| compound | space group | case | theory | remark | result |
|---|---|---|---|---|---|
| bare monoclinic ZrO2(-111) | - | O atom (bonded to C and Si) of intact adsorbed Si(OEt)4, coverage 0.75 per nm² | PBEsol ΔSCF on r²SCAN+rVV10 geometries | not checked against measurements | core-level O 1s binding-energy shift (relative to O bonded to C and Si in gaseous Si(OEt)4) -0.40 eV |
| RuCl4 on the (0001) surface of ruthenium precovered with 7.9 NH species per nm² | - | lateral cell area: 1.02 nm² | optB88-vdW//rev-vdW-DF2 | the same calculation in rev-vdW-DF2 missed its lab check on clean surfaces | adsorption energy (negative if bound) -4.67 eV |
| TaB<sub>2</sub> | P6/mmm | Re<sub>i</sub> migration | r2SCAN | - | magnetic moment of Re (at the transition state) 0 μB; relaxation volume (at the transition state) 34.0 Å³; shortest Re-B distance (at the transition state) 2.05 Å; shortest Re-Ta distance (at the transition state) 2.54 Å |
| inward hopping of N at the Si termination of IrSi(011) | - | axes b < a < c, the most weakly bound atom of an adsorbed layer of 5.1 N atoms/nm² (4 per cell), with the others left on the surface, from its most stable site on the surface to that up to 2.15 Å deep | rev-vdW-DF2 + harmonic transition-state theory | not checked against measurements; the layer reconstructs the surface, and other reconstructions may be lower; metastable, as a structure with two adatoms bonded lies lower; a whole plane shifted sideways, so it may depend on the slab's size; the saddle leads to a state with another adatom moved | log10 of the rate constant in s⁻¹ (200 °C) -12.2; log10 of the rate constant in s⁻¹ (300 °C) -7.8; log10 of the rate constant in s⁻¹ (400 °C) -4.8 |
| m-HfO<sub>2</sub> | - | complex of substitutional Mg on the Hf site and substitutional Sc on the Hf site (Mg<sub>Hf</sub>–Sc<sub>Hf</sub>), in its lowest form at each charge | r2SCAN | not checked against measurements | relaxation volume (charge 0) 1.2 Å³ |
| splitting of surface-bound SiCl<sub>2</sub> into adsorbed SiCl and one chlorine adatom on the silicon-terminated (110) face of Mo<sub>3</sub>Si precovered with 11.8 oxygen atoms per square nanometer | - | 1.35 nm² cell | RPBE//rev-vdW-DF2 | the layer has a lower arrangement that the search missed; the saddle has no imaginary mode on a rigid slab; the surface itself rearranges; the layer rearranges into a higher form than its reference, and a lower one may exist | energy of the transition state less that on the clean surface, both relative to the gas 0.94 eV |
| Si–Cl bond-breaking reaction of Si(SiH<sub>3</sub>)<sub>3</sub>–Cl, a cluster model for Si following halogen-based etching, with OH⁻(aq) | - | no further explicit waters, etchant at 1 mol/L, direct path with no adduct | ωB97M-V/C-PCM//B3LYP-D4 | this method missed its lab check; with so few waters the separated reactants lie too high, so the etchant seems too reactive | Gibbs energy of the reactant complex relative to the separated reactants (25 °C) 21.5 kJ/mol; Gibbs energy of the product complex relative to the separated reactants (25 °C) -172.1 kJ/mol |
| ZrC | Fm-3m | O<sub>i</sub> migration, at rest O takes a site of C and pushes that atom out | r²SCAN+rVV10 on rescaled r²SCAN geometries | not checked against measurements; reaching this path from the most stable site may cost more | migration barrier for diffusion in three dimensions (without zero-point energy) 2.27 eV; migration barrier for diffusion in three dimensions (with zero-point energy from r2SCAN) 2.30 eV |
| thermal ALD of Ir on Ir(111) from Ir(hfac)(CO)2, then (CH3)2NNH2 | - | doses: 10 Pa for 2 s then 100 Pa for 10 s, with 5 s purges, hfac: hexafluoroacetylacetonate | a mean-field microkinetic model on RPBE//rev-vdW-DF2 (worse than guessing on published processes) | this model missed its lab check; the model has no sink for the precursor's carbon, so any that stays limits growth; no growth of Ir; that may be false, as this functional puts deposition too far uphill | net Ir growth per cycle (300 °C) 0.00 atoms/nm²; net Ir growth per cycle (400 °C) 0.00 atoms/nm² |
| bare TiC(100) | - | ordered monolayer of the amine C4H11N (R-NH2 → RNH2*, R = butyl), 4.29 molecules per nm², 2 per cell | optB88-vdW on rev-vdW-DF2 geometries | this kind of calculation missed its lab check; such changes were mostly too negative; noisy by about 0.05 eV | change in work function on coating -2.21 eV |
| Sn on Ni's site in amorphous Ni50Ta50 | - | mean over sites | r2SCAN | this method missed its lab check; a learned potential made the glass; only 1 site gave a value; sites were chosen for an easy hop of the host's atom | activation energy of the vacancy hop relative to Ni's own (barrier difference less binding) 0.49 eV |
| polar Pca2₁ phase of Hf<sub>0.5</sub>Zr<sub>0.5</sub>O<sub>2</sub> with 6.25 cat.% Mg and 12.5 cat.% Ta | - | stress-free, one quasi-random Hf13Zr13Ta4Mg2O64 cell, uniform polarization reversal through the tetragonal structure | LDA | not checked against measurements; the tetragonal structure is distorted | switching barrier 55.3 meV per formula unit; energy of the reversed state relative to the start, with the dopants left in place -7.2 meV per formula unit; spontaneous polarization (half the charge switched along c) 55.8 μC/cm² |
| C-type Y<sub>2</sub>O<sub>3</sub> | - | substitutional Hf on the Y site (Hf<sub>Y</sub>), on the Y site with 6 O neighbours at a mean 2.28 Å, net spin 0 μB at charge +1 and 1 μB at charge 0, in a metastable form at charge +1 | r²SCAN + one-dimensional multiphonon theory with HSE06 coupling | from an extrapolated curve; such values missed their lab check badly, and real capture can be far faster | direct multiphonon capture cross-section at 300 K (electron capture at charge +1) 2.5e-15 cm² |
| 2H-MoSe<sub>2</sub> (P63/mmc) substitutionally doped with chlorine to 3.2×10²⁰ cm⁻³ (1% of the selenium sites) | - | bulk layered crystal, periodic array of neutral dopants, at the undoped r2SCAN+rVV10 lattice, site symmetry 3m, no spin-orbit coupling | r²SCAN on r²SCAN+rVV10 geometries | the same calculation in HSE06 missed its lab check; another form is close in energy, and other methods may prefer it | computed change in the band gap on doping (between the host-like band edges) -0.024 eV |
| bare Cu(111) surface | - | C atom (bonded to 3 H and N; one of 8 alike) of intact adsorbed Zr(NMe2)4, coverage 0.67 per nm² | r²SCAN ΔSCF on r²SCAN+rVV10 geometries | not checked against measurements | core-level C 1s binding-energy shift (relative to C bonded to 3 H and N in gaseous Zr(NMe2)4, a mean over 8 such atoms, after adding the adsorbate-free surface's work function) -0.48 eV; initial-state part of the C 1s shift (relative to C bonded to 3 H and N in gaseous Zr(NMe2)4, a mean over 8 such atoms, after adding the adsorbate-free surface's work function) 1.49 eV; final-state (screening) part of the C 1s shift (relative to C bonded to 3 H and N in gaseous Zr(NMe2)4, a mean over 8 such atoms, after adding the adsorbate-free surface's work function) -1.97 eV |
| amorphous indium-zinc oxide (1:2 In:Zn) | - | O atom (bonded to 1 In and 3 Zn; 2.74 Å from the defect) at interstitial H (charge -1; as a hydroxyl; nearest metals Zn at 2.3 Å, Zn at 2.4 Å, In at 2.8 Å, Zn at 3.0 Å and In at 3.0 Å) | r2SCAN | such values missed their lab check; a learned potential made the glass; it may ionize in a larger cell; metals trap two of the electrons, and in HSE06 such forms are almost never as stable as charge +1 | quadrupole coupling C_Q of ¹⁷O 2.82 MHz; field-gradient asymmetry η 0.65 |